Q: What does DFT-HSE06 give for a neutral Ru(Nb) center in niobium ruthenium germanide NbRuGe (P-6m2) (36-atom supercell)?
A: The density of electronic states g(E) within roughly 0.4 eV on either side of the Fermi level is 0.378 states/eV per atom.

Q: What does BEEF-vdW give for intermetallic VPd₂Cu (Fmmm)?
A: The density of electronic states g(E) within roughly 0.4 eV on either side of the Fermi level is 0.793 states/eV per atom and the largest atomic spin magnetic moment is 1.437 Bohr magnetons.

Q: What does TM give for a Nb(V) center in intermetallic Ta₅VSn₂ (P-4m2) (1 of 4 replaced)?
A: The density of electronic states g(E) within roughly 0.4 eV on either side of the Fermi level is 1.043 states/eV per atom.

Q: What does DFT-HSE06 give for CaCu₃Si₂Ge₂O₁₂ (C2/m)?
A: The ΔE_f is -1.83 eV per atom.

Q: What does DFT-r2SCAN give for the (010) surface of YAu6Al (C2/m) (4.3 Å film)?
A: The E_surf is 0.90 J/m^2.

Task: estimate the LDA (VWN) result for the scandium bismuth telluride Sc₄BiTe₃ (Cmmm).
Answer: density of electronic states g(E) within roughly 0.4 eV on either side of the Fermi level 0.741 states/eV per atom

Task: estimate the PET-OMat-S (machine-learned potential) result for Sc₆GeTe₂S₃ (C2).
Answer: v_t (polycrystal) 3.032 km s⁻¹ and Debye temperature Θ_D from the average sound velocity 363.6 K

Task: estimate the MACE-MPA-0 (machine-learned potential) result for WTe₃O₁₂ (R-3).
Answer: v_t (polycrystal) 3.804 km s⁻¹ and Debye temperature Θ_D from the average sound velocity 536.4 K

Task: estimate the MS2 result for Ba2Ga2SnGeSb6 (Pm) (remark: doubtful: it includes the strain energy of another functional's geometry).
Answer: ΔE_f -0.31 eV per atom

Q: What does DFT-r2SCAN give for Sr₂AlGeBi (P2₁/m)?
A: The atomic volume is 32.7 Å³/atom.

Q: What does SCAN give for a neutral Po(Br) center in ScPoBr (Pmmn) (24-atom simulation cell, with respect to the elemental phases) (remark: doubtful: it includes the strain energy of another functional's geometry)?
A: The energy of formation is 2.74 eV.

Task: estimate the DFT-r2SCAN result for In5GaAl2N4P4 (Pm).
Answer: ΔE_f -0.34 eV per atom